Computed values

PET-OMat-S (machine-learned potential) run on LaB5P (#99) finished: average volume per atom = 12 Å3/atom
MACE-MPA-0 (machine-learned potential) run on Na2O(1 1 1) slab (#225), slab thickness = 9.6 Å finished: specific surface energy = 0.3 J m⁻²
SevenNet-l3i5 (machine-learned potential) run on ordered Hg0.125Zn0.875S (#6) finished: bulk modulus = 65 GPa
PBE run on In2GaAlO6 (R-3), (11-20) surface, 5.3 Å film finished: ionization potential = 6.4 eV
HSE06 run on FeCdBr4 (#12), isolated sheet, layer number N = 1 finished: net spin moment = 0.7 Bohr magnetons per atom
LDA run on Al2CS(11-20) slab (#160), slab thickness = 3.4 Å finished: electron affinity (EA) = 3.3 eV
PBE run on AlZn (#166), neutral Al vacancy defect, Zn-rich case, periodic cell with 50 atoms finished: defect formation energy = 0.6 eV
r²SCAN+D3(BJ)-ATM run on 3R-MoS2 (R3m), sheet, 4 layers finished: cleavage energy = 0.3 J m⁻²
r2SCAN run on TiScC2 (#166), Hf at the Sc position, 25% Hf substitution finished: density of states within about 0.4 eV of the Fermi energy = 0.336 states/eV per atom
r²SCAN+D3(BJ) run on Mo3NbS8 (#25), neutral S vacancy defect (site 2 of 4), 24-site supercell finished: density of states within about 0.4 eV of the Fermi energy = 0.307 states/eV per atom
r2SCAN run on bcc Cr(1 1 1) slab, slab thickness = 8.9 Å finished: density of states within about 0.2 eV of the Fermi energy = 0.843 states/eV per atom
PBE run on Sn13Co4La3 (#223) (remark: doubtful) finished: density of states within about 0.4 eV of the Fermi energy = 0.407 states/eV per atom
PET-MAD-S 1.6 (machine-learned potential) run on VTaC2(11-20) slab (#166), slab thickness = 7.7 Å finished: specific surface energy = 3.6 J m⁻²
PBEsol run on AlGa2As2Sb (#44) finished: electron effective mass m* = 0.04 m0
PBEsol run on NiPtGeSi(0 1 0) slab (#11), slab thickness = 7.1 Å finished: specific surface energy = 1.7 J m⁻²
HSE06@PBE run on ZnHgBeTe3(0 1 0) slab (#8), slab thickness = 8.5 Å finished: calculated minimum direct energy gap = 2.337 eV
HSE06@PBE run on NbGaO4(0 1 0) slab (#65), slab thickness = 10.0 Å finished: calculated minimum direct energy gap = 3.651 eV
PBE run on FeLaSr2O6 (#148), K at the Sr position, 1 in every 6 substituted finished: ΔE_sub = 3.9 eV
MS2 run on Hf3S4Se2, neutral S antisite on the Se site (site 1 of 2) in a sheet, 27-site supercell finished: ionization potential = 6.3 eV
PET-OMAD-S (machine-learned potential) run on Al2Ru4TaTi(11-20) slab (#166), slab thickness = 4.3 Å finished: specific surface energy = 2.6 J m⁻²
PBEsol run on WTiGe(10-10) slab (#189), slab thickness = 6.1 Å finished: average distance from each atom to its closest neighbor = 2.521 Å, z_max − z_min of the slab's atomic positions = 4.305 Å, minimum interatomic distance = 2.465 Å
HSEsol run on GaInSb2 (P3m1) finished: calculated band gap = 0.0 eV; vs experiment: Ga0.5In0.5Sb (alloy, F-43m): band gap 0.34 eV
PBEsol run on HfTiSi2 (Pmc21), (110) surface, 9.0 Å film finished: density of states within about 0.2 eV of the Fermi energy = 0.750 states/eV per atom
r²SCAN+D3(BJ) run on ordered Hf0.8Zr0.2Se2 (#12), isolated sheet, layer number N = 1 finished: calculated minimum direct energy gap = 1.604 eV